Simulation summary

Compound & Case & Method & Remark & Result \\
\hline
Ge on Ga's site with added H near the interface of amorphous SiO$_2$ on amorphous InGaZnO$_4$ (model 2) & d$_{int}$ = 4.1 Å (in a-InGaZnO$_4$, from interface #1) & r²SCAN & one site in one model; not checked against measurements & binding energy with respect to atomic H (positive = exothermic binding) at E$_F$ = E$_V$ of amorphous InGaZnO$_4$ 4.19 eV; hydrogen binding energy (positive when bound, relative to the free atom) for a midgap Fermi level in amorphous InGaZnO$_4$ 3.43 eV; binding energy of H relative to a free H atom (positive if bound), Fermi level at the CBM of amorphous InGaZnO$_4$ 2.68 eV \\
H-decorated O vacancy near the interface of amorphous Al$_2$O$_3$ on amorphous InGaZn$_4$O$_7$ & d$_{int}$ = 1.9 Å (in a-Al$_2$O$_3$, from interface #1) & r²SCAN & one site in one model; a lower structure may be missing; the passivant doesn't stay bonded at the defect; not checked against measurements & binding energy with respect to atomic H (positive = exothermic binding) at E$_F$ = E$_V$ of amorphous InGaZn$_4$O$_7$ 4.02 eV; hydrogen binding energy (positive when bound, relative to the free atom) for a midgap Fermi level in amorphous InGaZn$_4$O$_7$ 3.36 eV; binding energy of H relative to a free H atom (positive if bound), Fermi level at the CBM of amorphous InGaZn$_4$O$_7$ 2.70 eV \\
N dangling bond (back-bonded to two Si atoms) with added H near the Si$_3$N$_4$/Si(001) interface & d$_{int}$ = 0.7 Å (in Si, from interface #1) & r²SCAN & one site in one model; a lower structure may be missing; the same calculation in HSE06 missed its lab check & binding energy E$_b$ with respect to a free H atom (E$_F$ at the Si VBM, E$_b$ > 0 if bound) 3.91 eV; dissociation energy to release a free H atom with the Fermi level at midgap of Si (positive if bound) 3.53 eV; energy gained on binding a free hydrogen atom when the Fermi level lies at the conduction band minimum of silicon 3.15 eV \\
complex of added hydrogen and a trivalent silicon center (back-bonded to three C) near the interface in structural model 2 of SiO$_2$-covered polar-face 4H-SiC & 0.8 Å deep in 4H-SiC, interface 1, Si-face (0001) 4H-SiC/SiO$_2$ & r²SCAN & one site in one model; a lower structure may be missing; the same calculation in HSE06 missed its lab check & binding energy E$_b$ referenced to an isolated H atom, positive for a bound state, with the defect charge unchanged at 0 3.77 eV; binding energy of H relative to the gas-phase atom (Fermi energy at the valence-band maximum of 4H-SiC, positive if favourable) 2.50 eV; H binding energy E$_b$ (free-atom reference, positive if bound, E$_F$ at 4H-SiC midgap) 3.77 eV; binding energy with respect to free atomic hydrogen for a Fermi level at the 4H-SiC conduction-band edge (positive means favourable) 3.69 eV \\
H-decorated O vacancy near the interface of amorphous HfO$_2$ on amorphous In$_3$GaZn$_2$O$_8$ & d$_{int}$ = 5.1 Å (in a-HfO$_2$, from interface #1) & r²SCAN & one site in one model; the defect moves or rebonds away from this site; a lower structure may be missing; the passivant doesn't stay bonded at the defect; not checked against measurements & binding energy with respect to atomic H (positive = exothermic binding) at E$_F$ = E$_V$ of amorphous In$_3$GaZn$_2$O$_8$ 3.91 eV; hydrogen binding energy (positive when bound, relative to the free atom) for a midgap Fermi level in amorphous In$_3$GaZn$_2$O$_8$ 3.32 eV; binding energy of H relative to a free H atom (positive if bound), Fermi level at the CBM of amorphous In$_3$GaZn$_2$O$_8$ 2.73 eV \\
H-decorated O vacancy near the interface of amorphous Al$_2$O$_3$ on amorphous InGa$_3$Zn$_2$O$_8$ & d$_{int}$ = 4.9 Å (in a-InGa$_3$Zn$_2$O$_8$, from interface #1) & HSE & one site in one model; a lower structure may be missing; the passivant doesn't stay bonded at the defect; includes a wider rearrangement of the stack; its depth differs with its charge; not checked against measurements & binding energy with respect to atomic H (positive = exothermic binding) at E$_F$ = E$_V$ of amorphous InGa$_3$Zn$_2$O$_8$ 5.62 eV; hydrogen binding energy (positive when bound, relative to the free atom) for a midgap Fermi level in amorphous InGa$_3$Zn$_2$O$_8$ 4.19 eV \\
Si vacancy with added H near the interface of HfO2/SiO2 on Si0.75Ge0.25(001) strained to Si & 3.1 Å deep in Si$_{0.75}$Ge$_{0.25}$, from interface 1 at its top (001) face bordering SiO$_2$ & HISS & one site in one model; the defect moves or rebonds away from this site; an unsure charge correction; not checked against measurements & binding energy E$_b$ referenced to an isolated H atom, positive for a bound state, with the defect charge unchanged at -4 2.62 eV; energy released on binding a free H atom when E$_F$ lies at the top of the Si$_{0.75}$Ge$_{0.25}$ valence band 2.65 eV; H binding energy E$_b$ (free-atom reference, positive if bound, E$_F$ at Si$_{0.75}$Ge$_{0.25}$ midgap) 2.62 eV; H removal energy referenced to the free atom at E$_F$ = E$_v$ + E$_g$ of Si$_{0.75}$Ge$_{0.25}$ (positive if bound) 2.62 eV \\
N dangling bond (backed by three Ga) with added H near the interface of SiO2 on the polar faces of Al0.25Ga0.75N & d = 1.1 Å into Al$_{0.25}$Ga$_{0.75}$N, interface 2: N-polar Al$_{0.25}$Ga$_{0.75}$N(000$\bar{1}$)/SiO$_2$ & r²SCAN & one site in one model; a lower structure may be missing; not checked against measurements & binding energy E$_b$ referenced to an isolated H atom, positive for a bound state, with the defect charge unchanged at 0 4.90 eV; energy released on binding a free H atom when E$_F$ lies at the top of the Al$_{0.25}$Ga$_{0.75}$N valence band 4.90 eV; H binding energy E$_b$ (free-atom reference, positive if bound, E$_F$ at Al$_{0.25}$Ga$_{0.75}$N midgap) 4.88 eV; H removal energy referenced to the free atom at E$_F$ = E$_v$ + E$_g$ of Al$_{0.25}$Ga$_{0.75}$N (positive if bound) 3.43 eV \\
H-decorated O vacancy near the interface of amorphous Al$_2$O$_3$ on amorphous InGaZnO$_4$ & d$_{int}$ = 0.6 Å (in a-Al$_2$O$_3$, from interface #1) & HSE & one site in one model; a lower structure may be missing; the passivant doesn't stay bonded at the defect; its depth differs with its charge; not checked against measurements & binding energy with respect to atomic H (positive = exothermic binding) at E$_F$ = E$_V$ of amorphous InGaZnO$_4$ 5.34 eV; hydrogen binding energy (positive when bound, relative to the free atom) for a midgap Fermi level in amorphous InGaZnO$_4$ 4.03 eV; binding energy of H relative to a free H atom (positive if bound), Fermi level at the CBM of amorphous InGaZnO$_4$ 2.72 eV \\
an O vacancy with added H near the interface of amorphous HfO2 on amorphous In2O3 & 1.3 Å into the amorphous In2O3 from interface 1 & r²SCAN & one site in one model; a nearby site is lower; a lower state of another sort isn't counted; a lower structure may be missing; the passivant doesn't stay bonded at the defect; its depth differs with its charge; not checked against measurements & binding energy with respect to atomic H (positive = exothermic binding) at E$_F$ = E$_V$ of amorphous In$_2$O$_3$ 4.61 eV; hydrogen binding energy (positive when bound, relative to the free atom) for a midgap Fermi level in amorphous In$_2$O$_3$ 4.05 eV; binding energy of H relative to a free H atom (positive if bound), Fermi level at the CBM of amorphous In$_2$O$_3$ 3.49 eV \\
near-interface Ga vacancy with added H in an amorphous HfO$_2$/amorphous InGa$_3$Zn$_2$O$_8$ stack & d$_{int}$ = 3.0 Å (in a-InGa$_3$Zn$_2$O$_8$, from interface #1) & HISS & one site in one model; includes a wider rearrangement of the stack; the passivant doesn't stay bonded at the defect; its depth differs with its charge; not checked against measurements & hydrogen binding energy (positive when bound, relative to the free atom) for a midgap Fermi level in amorphous InGa$_3$Zn$_2$O$_8$ 4.63 eV \\
As dangling bond (backed by one As, one Ga and one In) with added H near the interface of Al2O3 on As-terminated In0.5Ga0.5As(001) & distance from interface 1 0.9 Å, within In$_{0.5}$Ga$_{0.5}$As, upper (001) face ending in As and adjoining Al$_2$O$_3$ & HSE & one site in one model; the carrier is trapped on other atoms nearby; a lower structure may be missing; not checked against measurements & binding energy E$_b$ referenced to an isolated H atom, positive for a bound state, with the defect charge unchanged at 0 2.85 eV; energy released on binding a free H atom when E$_F$ lies at the top of the In$_{0.5}$Ga$_{0.5}$As valence band 2.85 eV \\
dangling bond on a Ge atom back-bonded to three Ge atoms, with H added, near the interface between HfO$_2$ and Ge(001) & at a depth of 0.6 Å in Ge, measured from interface 2 between its lower (001) face and HfO$_2$ & HSE & one site in one model; a lower structure may be missing; not checked against measurements & binding energy E$_b$ referenced to an isolated H atom, positive for a bound state, with the defect charge unchanged at 0 3.11 eV; binding energy E$_b$ with respect to a free H atom (E$_F$ at the Ge VBM, E$_b$ > 0 if bound) 3.07 eV; dissociation energy to release a free H atom with the Fermi level at midgap of Ge (positive if bound) 2.74 eV; energy gained on binding a free hydrogen atom when the Fermi level lies at the conduction band minimum of germanium 2.40 eV \\
Si-site P complexed with H in the vicinity of the Si(001)–SiO$_2$ interface & d$_{int}$ = 3.7 Å (in Si, from interface #1) & HISS & one site in one model; its depth differs with its charge; not checked against measurements & binding energy E$_b$ referenced to an isolated H atom, positive for a bound state, with the defect charge unchanged at +1 0.99 eV \\
H-decorated O vacancy near the interface of amorphous HfO$_2$ on amorphous InGaZn$_4$O$_7$ & d$_{int}$ = 6.7 Å (in a-InGaZn$_4$O$_7$, from interface #1) & r²SCAN & one site in one model; not checked against measurements & binding energy E$_b$ referenced to an isolated H atom, positive for a bound state, with the defect charge unchanged at +1 3.65 eV \\
H-decorated O vacancy near the interface of amorphous Al$_2$O$_3$ on amorphous In$_3$GaZn$_2$O$_8$ & d$_{int}$ = 0.4 Å (in a-In$_3$GaZn$_2$O$_8$, from interface #1) & r²SCAN & one site in one model; not checked against measurements & binding energy E$_b$ referenced to an isolated H atom, positive for a bound state, with the defect charge unchanged at +1 3.54 eV \\
N dangling bond (backed by three Ga) with added H near the interface of SiO2 on the polar faces of GaN & d = 1.0 Å into GaN, interface 2: N-polar GaN(000$\bar{1}$)/SiO$_2$ & HSE & one site in one model; a lower structure may be missing; not checked against measurements & binding energy E$_b$ referenced to an isolated H atom, positive for a bound state, with the defect charge unchanged at 0 4.91 eV; energy released on binding a free H atom when E$_F$ lies at the top of the GaN valence band 4.91 eV; H binding energy E$_b$ (free-atom reference, positive if bound, E$_F$ at GaN midgap) 4.91 eV; H removal energy referenced to the free atom at E$_F$ = E$_v$ + E$_g$ of GaN (positive if bound) 3.38 eV \\